Relaxed structures from a DFT study of these cases:
- MoCl5 adsorbed on a full inhibitor layer of (dimethylamino)trimethylsilane (bound by SiMe3(NMe2) → SiC3H9* + C2H6N*; 1.1 per nm²) on Ru(0001), with a quarter layer of O in hcp hollows (2×2)
- the reaction MoCl5 → MoCl4* + Cl* at a full inhibitor layer of (dimethylamino)trimethylsilane (bound by SiMe3(NMe2) → SiC3H9* + C2H6N*; 1.1 per nm²) on Ru(0001), with a quarter layer of O in hcp hollows (2×2)
- MoCl5 adsorbed on a full inhibitor layer of (dimethylamino)trimethylsilane (bound by SiMe3(NMe2) → SiC3H9* + C2H6N*; 1.1 per nm²), less one molecule per cell, on Ru(0001), with a quarter layer of O in hcp hollows (2×2)
- the reaction MoCl5 → MoCl4* + Cl* at a full inhibitor layer of (dimethylamino)trimethylsilane (bound by SiMe3(NMe2) → SiC3H9* + C2H6N*; 1.1 per nm²), less one molecule per cell, on Ru(0001), with a quarter layer of O in hcp hollows (2×2)

They can include metastable forms and reference structures, such as a clean host or a free molecule. Learned potentials proposed many of the starting structures, and made any amorphous part.

A slab (C5Cl5H15MoNO7Ru112Si, net moment 1.7 μB), relaxed in r2SCAN+rVV10 with the first 56 atoms held:
147
Lattice="14.2712 0 0 -7.1356 12.3592 0 0 0 25" pbc="T T F"
Ru 4.077 0.589 6
Ru 11.213 0.589 6
Ru -0.51 1.471 6
Ru 6.626 1.471 6
Ru 2.039 2.354 6
Ru 9.174 2.354 6
Ru 4.587 3.237 6
Ru 11.723 3.237 6
Ru 0 4.12 6
Ru 7.136 4.12 6
Ru 2.548 5.003 6
Ru 9.684 5.003 6
Ru -2.039 5.885 6
Ru 5.097 5.885 6
Ru 0.51 6.768 6
Ru 7.645 6.768 6
Ru -4.078 7.651 6
Ru 3.058 7.651 6
Ru -1.529 8.534 6
Ru 5.607 8.534 6
Ru 1.019 9.417 6
Ru 8.155 9.417 6
Ru -3.568 10.299 6
Ru 3.568 10.299 6
Ru -1.019 11.182 6
Ru 6.116 11.182 6
Ru -5.606 12.065 6
Ru 1.529 12.065 6
Ru 5.606 0.294 8.126
Ru 12.742 0.294 8.126
Ru 1.019 1.177 8.126
Ru 8.155 1.177 8.126
Ru 3.568 2.06 8.126
Ru 10.703 2.06 8.126
Ru -1.019 2.943 8.126
Ru 6.116 2.943 8.126
Ru 1.529 3.826 8.126
Ru 8.665 3.826 8.126
Ru 4.078 4.708 8.126
Ru 11.213 4.708 8.126
Ru -0.51 5.591 8.126
Ru 6.626 5.591 8.126
Ru 2.039 6.474 8.126
Ru 9.174 6.474 8.126
Ru -2.549 7.357 8.126
Ru 4.587 7.357 8.126
Ru 0 8.239 8.126
Ru 7.136 8.239 8.126
Ru -4.587 9.122 8.126
Ru 2.548 9.122 8.126
Ru -2.039 10.005 8.126
Ru 5.097 10.005 8.126
Ru 0.51 10.888 8.126
Ru 7.645 10.888 8.126
Ru -4.077 11.771 8.126
Ru 3.058 11.771 8.126
Ru 4.08 0.585 10.232
Ru 11.222 0.614 10.245
Ru 9.184 2.354 10.216
Ru -0.005 4.112 10.233
Ru 5.093 5.895 10.221
Ru -4.07 7.629 10.225
Ru 1.021 9.413 10.242
Ru 8.155 9.431 10.238
Ru 3.567 10.267 10.245
Ru 6.644 1.442 10.27
Ru -0.531 1.484 10.262
Ru 2.051 2.367 10.276
Ru 4.556 3.247 10.263
Ru 11.731 3.213 10.275
Ru 7.16 4.155 10.269
Ru 2.553 4.973 10.27
Ru 9.654 4.982 10.263
Ru -2.015 5.895 10.264
Ru 0.487 6.769 10.279
Ru 7.63 6.753 10.27
Ru 3.081 7.664 10.277
Ru -1.524 8.514 10.271
Ru 5.594 8.524 10.264
Ru -3.579 10.318 10.257
Ru -0.999 11.194 10.287
Ru 6.116 11.182 10.25
Ru -5.601 12.056 10.26
Ru 1.512 12.063 10.276
Ru 12.702 0.312 12.337
Ru 0.977 1.174 12.269
Ru 6.109 2.937 12.255
Ru 11.187 4.698 12.269
Ru 2.06 6.467 12.273
Ru 9.154 6.463 12.292
Ru 7.127 8.281 12.315
Ru -4.604 9.165 12.267
Ru -2.061 10.017 12.322
Ru 5.044 10.006 12.311
Ru 7.682 10.915 12.303
Ru 3.125 11.753 12.271
Ru 5.732 0.288 12.354
Ru 8.114 1.105 12.358
Ru 10.767 2.073 12.365
Ru 3.538 2.161 12.353
Ru -1.102 2.853 12.364
Ru 1.624 3.798 12.366
Ru 8.625 3.902 12.45
Ru 4.004 4.651 12.353
Ru -0.538 5.626 12.373
Ru -2.501 7.335 12.363
Ru 4.548 7.44 12.362
Ru -0.029 8.192 12.376
Ru 2.628 9.081 12.356
Ru 0.501 10.986 12.369
Ru -4.124 11.766 12.37
Ru 6.708 5.576 12.459
O 4.141 0.65 13.479
O 9.181 2.295 13.538
O 0.012 4.041 13.485
O 5.016 5.905 13.527
O 1.052 9.459 13.494
O -4.15 7.743 13.666
O 4.564 11.46 13.874
N 7.584 4.6 14.123
H 5.872 3.222 14.173
Cl -0.985 6.999 14.34
Cl -5.559 11.501 14.596
Cl 7.252 8.457 14.749
C 6.716 3.633 14.792
H 9.072 5.977 14.751
Mo -4.674 9.257 14.843
Cl -2.358 10.074 14.761
H 7.288 2.792 15.192
C 8.37 5.26 15.171
H 9.128 0.067 15.341
H 2.688 9.448 15.438
Si 4.233 11.386 15.531
H 6.159 4.129 15.595
H 4.372 8.913 15.585
H 10.36 1.293 15.652
H 8.94 4.506 15.726
C 10.044 0.278 15.902
H 7.71 5.792 15.863
C 3.649 9.664 15.913
H 13.366 0.375 16.09
H 6.539 11.009 16.344
C 5.793 11.798 16.448
Cl -4.269 8.026 16.76
H 9.798 0.25 16.968
H 3.516 9.55 16.993
H 5.579 11.917 17.514
